Simulation summary

mercurous bromide (HgBr) in I4/mmm, #139, +2.25% [110]/[001] shear strain; r2SCAN+D3(BJ); mean distance to the nearest neighbour 2.589 Å; shortest distance from Br to its first shell of neighbours 2.589 Å; longest distance from Br to its first shell of neighbours 2.589 Å
ordered W0.75Mo0.25O3 in P4/mmm, #123, +3.38% [100]/[001] shear strain; DFT (r2SCAN); mean distance to the nearest neighbour 1.901 Å; shortest distance from W to its first shell of neighbours 1.902 Å; longest distance from W to its first shell of neighbours 1.907 Å
SnSi2 in P3m1, #156, same cell size and shape as GeSi2; DFT-PBEsol; mean distance to the nearest neighbour 2.324 Å; mean distance from the Sn site to its 4 nearest neighbours 2.456 Å
Sn3S2Te in I4/mmm, on the lattice of Pb3S2Te; DFT (LDA); mean distance to the nearest neighbour 2.876 Å; mean distance from the Sn site to its 6 nearest neighbours 3.023 Å